First-principles data

## gas-phase reaction CH3NCHC(CH2)OH → CH2NCHC(CH2)OH + H
a collision-limit estimate on r2SCAN-D4//PBE0-D3(BJ) with Lindemann falloff results
remark: not checked against measurements
log10(k_max / s⁻¹) at 300 °C in 100 Pa N2, with k_max an upper bound on the rate constant: -12.8

## gas-phase reaction AlBrI2 → AlI2 + Br
a collision-limit estimate on r2SCAN-D4//PBE0-D3(BJ) with Lindemann falloff results
remark: not checked against measurements
log10(k_max / s⁻¹) at 300 °C in 100 Pa N2, with k_max an upper bound on the rate constant: -21.8

## the gas-phase reaction CH3F → CH3 + F
a collision-limit estimate on r2SCAN-D4//PBE0-D3(BJ) with Lindemann falloff results
remark: not checked against measurements
log10(k_max / s⁻¹) at 300 °C in 100 Pa N2, with k_max an upper bound on the rate constant: -26.7

## gas-phase reaction Al(dmap)I2 → Al(dmap)I + I, dmap: 1-dimethylamino-2-propoxide
a collision-limit estimate on r2SCAN-D4//PBE0-D3(BJ) with Lindemann falloff results
remark: not checked against measurements
log10(k_max / s⁻¹) at 300 °C in 100 Pa N2, with k_max an upper bound on the rate constant: -15.0